First-principles data

With PBE, we obtain for fcc Ag a polycrystalline Poisson's ratio ν (Hill average) of 0.355, a polycrystalline P-wave velocity of 3.722 km s⁻¹, a shear sound speed (polycrystalline) of 1.764 km s⁻¹ and a Debye temperature from elastic wave velocities of 225.7 K. Experimentally, it has a Poisson's ratio of 0.364 (fcc, 293 K, annealed), a longitudinal speed of sound of 3600 m/s (typical value), a transverse speed of sound of 1.656 km/s (298 K, quasi-isotropic) and a Debye temperature of 215 K (representative value).